Computed values

| crystal | symmetry | method | remark | enthalpy of formation [eV atom⁻¹] | lab value |
|---|---|---|---|---|---|
| orthorhombic Ni3CoCa4O4 | Fmmm | DFT-r2SCAN | doubtful: it includes the strain energy of another functional's geometry | -1.55 | - |
| AgGaTe2 | R3m | DFT-PBEsol | - | -0.14 | AgGaTe2 (I-42d): formation enthalpy -119.6 kJ/mol (298 K, EMF) |
| tetragonal NiPd2Co2 | I4mm | DFT-HSE06 | doubtful: it includes the strain energy of another functional's geometry | -0.12 | - |
| tetragonal IrMnBaAs2 | I-4m2 | SevenNet-0 (machine-learned potential) | not the ground state | -0.63 | - |
| monoclinic Y6AsS5 | C2/m | DFT-r2SCAN | - | -2.24 | - |
| hexagonal Zn2Ag | P63/mmc | PET-OMat-S (machine-learned potential) | - | -0.04 | - |
| monoclinic Sn2Pd5Ag3Au2 | Cm | DFT-HSE06 | - | -0.29 | - |
| triclinic VZnO3 | P-1 | DFT-HSE06 | - | -2.13 | - |
| orthorhombic Y8ON3 | C222 | optPBE-vdW | doubtful: it includes the strain energy of another functional's geometry | -1.41 | - |
| TaNb3Ni8Cu4 | Fmm2 | DFT-r2SCAN | - | -0.18 | - |
| rhombohedral AlGa2Pd4Ca | R-3m | DFT-HSE06 | doubtful: it includes the strain energy of another functional's geometry | -0.88 | - |
| rhombohedral Sc4RbCs3S8 | R3m | DFT-HSE06 | - | -1.89 | - |